First-principles data

Calculations on 2L WSi<sub>2</sub>N<sub>4</sub> (parallel, AbBcBbA BcCaCcB) (at 2 GPa vertical pressure, sites listed from the bottom up, capitals for anions) with DFT (LDA) (remark: not checked against measurements) yield a vertical separation between the closest atomic planes of neighboring layers of 2.801 Å, a Δφ (electrostatic potential in vacuum, above minus below) of 221.5 mV, a rigid-layer shear (C) mode frequency of 18.9 cm⁻¹, an interlayer breathing mode frequency in the rigid-layer approximation of 34.2 cm⁻¹ and a ΔV (electrostatic potential averaged over atomic sites, top layer − bottom layer) of 215.6 mV.

With rev-vdW-DF2, we obtain for a parallel bilayer of H-WTe2 on SnS2 in AbC AbA stacking (stacking listed bottom to top, anions in uppercase, layers strained to a common in-plane lattice constant) (remark: not checked against measurements; rough, as the gap is nearly or fully closed; sensitive to the choice of valence shells) a vertical separation between the closest atomic planes of neighboring layers of 3.158 Å.

Calculations on a bilayer of WSiGeN4 (N-Si-N-W-N-Ge-N from the bottom) on MoSi2N4 in AbBcBbA BcCaCcB stacking (stacking listed bottom to top, anions in uppercase, layers strained to a common in-plane lattice constant) with r²SCAN+rVV10 (remark: not checked against measurements) yield a vertical separation between the closest atomic planes of neighboring layers of 2.987 Å, a Δφ (electrostatic potential in vacuum, above minus below) of -411.4 mV, a rigid-layer shear (C) mode frequency of 17.2 cm⁻¹, an interlayer breathing mode frequency in the rigid-layer approximation of 30.8 cm⁻¹ and a sheet density of electrons donated by the lower layer to the upper layer of -3.00 ×10¹² cm⁻².

With DFT (LDA), we obtain for a bilayer of H-WSeTe (Te-W-Se from the bottom) on H-WSeTe (Se-W-Te from the bottom) in AbA BcB stacking (stacking notation starts at the bottom, capitals mark anions) (remark: not checked against measurements) a vertical separation between the closest atomic planes of neighboring layers of 3.471 Å, a Δφ (electrostatic potential in vacuum, above minus below) of -35.8 mV, a rigid-layer shear (C) mode frequency of 14.9 cm⁻¹, an interlayer breathing mode frequency in the rigid-layer approximation of 22.5 cm⁻¹, a splitting between the two highest valence bands at K of 63 meV and a ΔV (electrostatic potential averaged over atomic sites, top layer − bottom layer) of -31.0 mV.

Calculations on a parallel bilayer of GaSe-type AlSe on PtSe2 in AbC AbbA stacking (sites lettered from the bottom, anions in capitals, strained to a common lattice) with optB86b-vdW (remark: not checked against measurements; sensitive to the choice of valence shells) yield a vertical separation between the closest atomic planes of neighboring layers of 3.076 Å.

With optB86b-vdW, we obtain for a bilayer of GaSe-type Ga2SSe (S-Ga-Ga-Se from the bottom) on H-MoTe2 in AbA BccB stacking (stacking listed bottom to top, anions in uppercase, layers strained to a common in-plane lattice constant) (remark: not checked against measurements; sensitive to the choice of valence shells) a vertical separation between the closest atomic planes of neighboring layers of 3.257 Å.

Calculations on a bilayer of α-In2Se3-type Al2Se3 (fourfold side down) in AbBcA BaAcB stacking (stacking notation starts at the bottom, capitals mark anions) with optB86b-vdW (remark: not checked against measurements; rough, as the gap is nearly or fully closed; sensitive to the choice of valence shells) yield a vertical separation between the closest atomic planes of neighboring layers of 3.260 Å.

Calculations on a bilayer of GaSe-type GaInSe2 (Se-Ga-In-Se from the bottom) on ZrSe2 in AbC AccA stacking (stacking listed bottom to top, anions in uppercase, layers strained to a common in-plane lattice constant) with r²SCAN+rVV10 (remark: not checked against measurements) yield a vertical separation between the closest atomic planes of neighboring layers of 3.174 Å, a Δφ (electrostatic potential in vacuum, above minus below) of -239.0 mV, a rigid-layer shear (C) mode frequency of 14.2 cm⁻¹, an interlayer breathing mode frequency in the rigid-layer approximation of 28.0 cm⁻¹ and a sheet density of electrons donated by the lower layer to the upper layer of -1.54 ×10¹² cm⁻².

Calculations on a bilayer of MoSiGeN4 (N-Si-N-Mo-N-Ge-N from the bottom) on MoSiGeN4 (N-Ge-N-Mo-N-Si-N from the bottom) in AbBcBbA BcCaCcB stacking (stacking notation starts at the bottom, capitals mark anions) with rev-vdW-DF2 (remark: not checked against measurements) yield a vertical separation between the closest atomic planes of neighboring layers of 2.989 Å, a Δφ (electrostatic potential in vacuum, above minus below) of 164.6 mV, a rigid-layer shear (C) mode frequency of 16.9 cm⁻¹, an interlayer breathing mode frequency in the rigid-layer approximation of 29.6 cm⁻¹ and a ΔV (electrostatic potential averaged over atomic sites, top layer − bottom layer) of 161.3 mV.

With rev-vdW-DF2, we obtain for a bilayer of GaSe-type GaInSe2 (Se-Ga-In-Se from the bottom) on SnSe2 in AbC AccA stacking (stacking listed bottom to top, anions in uppercase, layers strained to a common in-plane lattice constant) (remark: not checked against measurements; sensitive to the choice of valence shells) a vertical separation between the closest atomic planes of neighboring layers of 3.083 Å.

With rev-vdW-DF2, we obtain for the HfSSe-on-ZrS<sub>2</sub> bilayer, AbC AbC stacked, with the HfSSe layer ordered S-Hf-Se upward (stacking listed bottom to top, anions in uppercase, layers strained to a common in-plane lattice constant) (remark: not checked against measurements; sensitive to the choice of valence shells) a vertical separation between the closest atomic planes of neighboring layers of 2.930 Å.

With rev-vdW-DF2, we obtain for a Janus WSSe homobilayer with atomic sequence S-W-Se-Se-W-S and stacking sequence AbA BcB from bottom to top (at 8 GPa vertical pressure, sites listed from the bottom up, capitals for anions) (remark: not checked against measurements; sensitive to the choice of valence shells) a vertical separation between the closest atomic planes of neighboring layers of 2.716 Å.

With r²SCAN+rVV10, we obtain for a parallel-stacked CdCl<sub>2</sub> (top)/SnSe<sub>2</sub> (bottom) bilayer in the AbC AbC configuration (stacking listed bottom to top, anions in uppercase, layers strained to a common in-plane lattice constant) (remark: not checked against measurements) a vertical separation between the closest atomic planes of neighboring layers of 3.129 Å, a Δφ (electrostatic potential in vacuum, above minus below) of 73.6 mV, a rigid-layer shear (C) mode frequency of 14.8 cm⁻¹, an interlayer breathing mode frequency in the rigid-layer approximation of 28.4 cm⁻¹ and a sheet density of electrons donated by the lower layer to the upper layer of -2.03 ×10¹² cm⁻².